Computed values

According to mBEEF, CHfNNb (I4_1md, No. 109) has an average DOS within approximately ±0.2 eV of the Fermi level of 0.268 states/eV per atom. According to rVV10, ordered SnS0.5SeTe0.5 (P3m1, No. 156) has an average DOS within approximately ±0.2 eV of the Fermi level of 0.302 states/eV per atom, a shear modulus (VRH average) of 12.23 GPa, a Hill-averaged Young's modulus of 32.54 GPa, an elastic stiffness constant C11 of 71.90 GPa, an elastic stiffness constant C12 of 31.29 GPa and an elastic stiffness constant C13 of 21.01 GPa. At the HSE06 level, yuanjiangite (AuSn) (uniaxial [0001] strain of +1%, laterally clamped) shows an average DOS within approximately ±0.2 eV of the Fermi level of 0.330 states/eV per atom, a mean Fermi speed of 11.38 10⁵ m/s, a strain energy per atom of 0.941 meV/atom and a uniaxial normal stress (compression negative) of 1.485 GPa. At the HSE06 level, SbTeY2 (R3m, No. 160) shows an average DOS within approximately ±0.2 eV of the Fermi level of 0.534 states/eV per atom and a mean Fermi speed of 3.972 10⁵ m/s. At the HSE06 level, ordered Ta0.5Nb0.5 (Fd-3m, No. 227) shows an average DOS within approximately ±0.2 eV of the Fermi level of 1.128 states/eV per atom, a mean Fermi speed of 6.493 10⁵ m/s, a shear modulus (VRH average) of 47.04 GPa, a Hill-averaged Young's modulus of 130.3 GPa, an elastic stiffness constant C11 of 264.7 GPa and an elastic stiffness constant C12 of 151.5 GPa. At the HSE06 level, Ta2Si (ditantalum silicide) (I4/mcm, No. 140) (+3% biaxial strain in (001), no Poisson relaxation) shows an average DOS within approximately ±0.2 eV of the Fermi level of 0.382 states/eV per atom, a strain energy per atom of 44.72 meV/atom and an average of the two in-plane principal stresses (tension taken as positive) of 14.22 GPa. According to r²SCAN, Hf4Zr (I4/m) (on the lattice of Sc4Zr) has an average DOS within approximately ±0.2 eV of the Fermi level of 1.399 states/eV per atom, a polarization-averaged intraband plasma energy of 4.359 eV, a basal-plane Drude plasma energy ħω_p of 4.512 eV, a Drude plasma frequency for light polarized along c of 4.035 eV, an orientationally averaged ρλ figure of merit of 10.07 10⁻¹⁶ Ω m² and an in-plane ρλ product of 9.529 10⁻¹⁶ Ω m². At the r²SCAN level, Al3BaCu (I4mm, No. 107) shows an average DOS within approximately ±0.2 eV of the Fermi level of 0.420 states/eV per atom, a polarization-averaged intraband plasma energy of 5.044 eV, a basal-plane Drude plasma energy ħω_p of 5.391 eV, a Drude plasma frequency for light polarized along c of 4.263 eV, an orientationally averaged ρλ figure of merit of 13.90 10⁻¹⁶ Ω m² and an in-plane ρλ product of 11.87 10⁻¹⁶ Ω m². According to r²SCAN, AsBa4 (Pm-3m, No. 221) has an average DOS within approximately ±0.2 eV of the Fermi level of 0.991 states/eV per atom, a polarization-averaged intraband plasma energy of 2.075 eV and an orientationally averaged ρλ figure of merit of 33.45 10⁻¹⁶ Ω m². According to HISS, TaNbCTe2 (C2/m) has an average DOS within approximately ±0.2 eV of the Fermi level of 0.195 states/eV per atom. At the GGA-PBEsol level, Mn5Si (Cmmm, No. 65) (at p = 6 GPa) shows an average DOS within approximately ±0.2 eV of the Fermi level of 1.201 states/eV per atom, a spin polarisation near the Fermi level of 39.21 % and a largest single-site spin moment (m_max) of 2.056 μ_B. At the TPSS level, AgPdRhTi (Pmmm, No. 47) shows an average DOS within approximately ±0.2 eV of the Fermi level of 0.342 states/eV per atom and a mean Fermi speed of 2.860 10⁵ m/s. According to LDA, ReS3SeW (P3m1, No. 156) has an average DOS within approximately ±0.2 eV of the Fermi level of 0.468 states/eV per atom. At the OFR2 level, Ti2TaMo3 (Cmmm) (+2% uniaxial strain along [100]) shows an average DOS within approximately ±0.2 eV of the Fermi level of 1.453 states/eV per atom, a strain energy per atom of 1.370 meV/atom and a uniaxial normal stress (compression negative) of 1.655 GPa. According to r2SCAN+rVV10, Cu3S4Sb (P-43m, No. 215) (uniaxial [111] strain of -2.4%) has an average DOS within approximately ±0.2 eV of the Fermi level of 0.224 states/eV per atom. At the OFR2 level, Au5Sc (P-62m, No. 189) (remark: doubtful: the average over energy may be far from the value at the Fermi level itself, and can even change the other way) shows an average DOS within approximately ±0.2 eV of the Fermi level of 0.502 states/eV per atom. According to r²SCAN, CaAgSi3 (I4mm) has an average DOS within approximately ±0.2 eV of the Fermi level of 0.202 states/eV per atom, a polarization-averaged intraband plasma energy of 5.647 eV, a basal-plane Drude plasma energy ħω_p of 6.690 eV, an orientationally averaged ρλ figure of merit of 17.70 10⁻¹⁶ Ω m² and an in-plane ρλ product of 13.06 10⁻¹⁶ Ω m². According to r²SCAN, Ni5Ta (F-43m, No. 216) (uniaxial [111] strain of +2.4%) has an average DOS within approximately ±0.2 eV of the Fermi level of 0.706 states/eV per atom, a strain energy per atom of 6.433 meV/atom and a uniaxial normal stress (compression negative) of 7.378 GPa. At the GGA-PBEsol level, HfN4VZr2 (P-6m2, No. 187) shows an average DOS within approximately ±0.2 eV of the Fermi level of 0.488 states/eV per atom, a shear modulus (VRH average) of 141.1 GPa, a Hill-averaged Young's modulus of 361.4 GPa, an elastic stiffness constant C11 of 489.4 GPa, an elastic stiffness constant C12 of 158.3 GPa and an elastic stiffness constant C13 of 157.2 GPa. At the r²SCAN level, CHf3N3Zr (Pm-3m, No. 221) shows an average DOS within approximately ±0.2 eV of the Fermi level of 0.265 states/eV per atom, a shear modulus (VRH average) of 186.1 GPa, a Hill-averaged Young's modulus of 455.9 GPa, an elastic stiffness constant C11 of 579.3 GPa, an elastic stiffness constant C12 of 124.8 GPa and an elastic stiffness constant C44 of 162.8 GPa. At the GGA-PBEsol level, Li2NaZnF6 (I4/m) (remark: doubtful: the average over energy may be far from the value at the Fermi level itself, and can even change the other way) shows an average DOS within approximately ±0.2 eV of the Fermi level of 0.861 states/eV per atom. At the r2SCAN+rVV10 level, In2Se (diindium selenide) (P-3m1, No. 164) (-1.5% isotropic strain within the (11-20) plane) shows an average DOS within approximately ±0.2 eV of the Fermi level of 0.293 states/eV per atom and a mean Fermi speed of 8.513 10⁵ m/s. According to WC, Pt3Ga (Pm-3m) (on the lattice of Pt3Pb) has an average DOS within approximately ±0.2 eV of the Fermi level of 0.846 states/eV per atom and a mean Fermi speed of 3.030 10⁵ m/s. At the OFR2 level, Hf2CrIn (P4/mmm) (+0.8% uniaxial strain along [100]) shows an average DOS within approximately ±0.2 eV of the Fermi level of 0.660 states/eV per atom, a mean Fermi speed of 3.219 10⁵ m/s, a strain energy per atom of 0.369 meV/atom and a uniaxial normal stress (compression negative) of 1.067 GPa.